compound; symmetry; case; method; remark; ρ_res [μΩ cm]; ρ_res/c (c = defect concentration) [μΩ cm per % of sites]
NiAl (nickel monoaluminide); Pm-3m, no. 221; tantalum atoms randomly occupying aluminum lattice sites, defect concentration 6.1 per 100 sites overall, 12% on the Al sublattice, FM starting configuration, frozen lattice, orientationally averaged, 1/ρ = 1/ρ_↑ + 1/ρ_↓; LDA + Kubo-Greenwood on PBEsol geometries; spin mixing could raise it; 65.7; 11
Mo; Im-3m; randomly placed Ag atoms on Mo sites, 3.0 per 100 lattice sites, atoms at rest, averaged over directions; PBEsol + Kubo-Greenwood; -; 21.5; 7.2
Ta (elemental tantalum); Im-3m, no. 229; bromine atoms randomly occupying tantalum lattice sites, mean over directions with stationary atoms, 6.0 defects for every 100 sites of the host lattice; PBEsol + Kubo-Greenwood; -; 43.6; 7.3
Al3Sc; Pm-3m; randomly placed Ti atoms on Sc sites, 2.9 per 100 lattice sites, or 12% of the Sc sites, atoms at rest, averaged over directions; r2SCAN + Kubo-Greenwood on PBEsol geometries; "over 15% unsure, as the sampled cells differ; the extrapolation to zero broadening is over 20% unsure"; 6.6; 2.3
W; Im-3m; randomly placed V atoms on W sites, 6.0 per 100 lattice sites, atoms at rest, averaged over directions; PBEsol + Kubo-Greenwood; "the extrapolation to zero broadening is over 20% unsure; may be somewhat high, as the method gives the perfect crystal a resistivity too; spin-orbit coupling, which is left out, would probably raise it"; 0.87; 0.14
CuAl2 (copper dialuminide); I4/mcm, no. 140; niobium atoms randomly occupying aluminum lattice sites, 2.9 defects per 100 lattice sites, i.e. 4% of the Al sublattice, static lattice, directionally averaged; r2SCAN + Kubo-Greenwood on PBEsol geometries; many defects may have changed form on relaxing; 44.0; 15
Cu (copper); Fm-3m, no. 225; silver atoms randomly occupying copper lattice sites, mean over directions with stationary atoms, 5.8 defects for every 100 sites of the host lattice; PBEsol + Kubo-Greenwood; -; 0.50; 0.087
RuAl (ruthenium monoaluminide); Pm-3m, no. 221; ruthenium atoms randomly occupying aluminum lattice sites, defect concentration 6.1 per 100 sites overall, 12% on the Al sublattice, FM starting configuration, frozen lattice, orientationally averaged, 1/ρ = 1/ρ_↑ + 1/ρ_↓; r2SCAN + Kubo-Greenwood on PBEsol geometries; "spin mixing could raise it; some moments ended antiparallel, which may not be the lowest order; this functional tends to overestimate metals' moments"; 45.5; 7.4